Calculated properties

With r²SCAN+rVV10, we obtain for WCl₆(ads) on bare cubic-phase TaN(100), distorted (molecular adsorbate, areal density 0.65 nm⁻²) (remark: the thin slab distorts; the surface is metastable, as it has a lower form; at best metastable, as a reacted form is lower in r2SCAN+rVV10) a shortest interfacial Cl-Ta bond, adsorbate Cl to substrate Ta of 2.48 Å, a shortest interfacial W-N bond, adsorbate W to substrate N of 2.15 Å and a maximum change in W–Cl bond length upon adsorption of 0.263 Å.
With r²SCAN+rVV10, we obtain for the TiCl₄/TaC(100) adsorption system with a bare substrate (molecular adsorbate, areal density 0.78 nm⁻²) a shortest interfacial Cl-Ta bond, adsorbate Cl to substrate Ta of 2.56 Å, a shortest interfacial Ti-C bond, adsorbate Ti to substrate C of 1.98 Å and a maximum change in Ti–Cl bond length upon adsorption of 0.218 Å.